Simulation summary

ZnMg2Sb2 [#156], neutral antisite magnesium on the zinc sublattice, periodic cell with 45 atoms by r2SCAN => calculated widest gap near the Fermi level 0.246 eV, calculated gap between filled and empty levels 0.246 eV